Within r2SCAN+rVV10, an N atom (in a molecule with no bond to the surface; bonded to 2 C and Mo; one of 2 alike) of intact adsorbed Mo(NtBu)2(NMe2)2 on hydroxyl-covered (0001) face of alpha-Al<sub>2</sub>O<sub>3</sub> bearing 15.3 bridged OH groups per square nanometre (areal coverage of 0.73 per square nanometer) is found to have a bond distance R(N–C) of 1.45 Å, a bond distance R(N–Mo) of 1.97 Å and a height z (z = 0 at the top heavy atom of the adsorbate-free surface) of 3.3 Å.